Calculated properties

Fe₂O₅P (C2/c, monoclinic) | PBE+U | ΔEf -2.09 eV per atom
Cu3PdO4 (P2/c) | r2SCAN meta-GGA | average volume per atom 11.2 A^3/atom
Co₂NbScSb₂ (I4̄2d, tetragonal) | DFT (PBE) | volumetric mass density 7.64 g/cm3 | E_compound − E_competing phases -173 meV per atom | energy of cohesion 5.05 eV per atom
TaKS₃ (P2₁/m, monoclinic) | HSE06 hybrid DFT | calculated band gap Eg 1.30 eV
CrPt₂Rb₂S₄ (Fmmm, orthorhombic) | r²SCAN+rVV10 | magnetic moment 0.00 Bohr magnetons per atom
CsAg5TeS2 (P4/mmm) | r²SCAN+rVV10 | modulus of rigidity 17 GPa | Young's modulus of elasticity 44 GPa
BeCaSi (P6₃/mmc, hexagonal) | r2SCAN meta-GGA | magnetic moment 0.00 Bohr magnetons per atom
GeB4O8 (C2/c) | r²SCAN+rVV10 | B0 44 GPa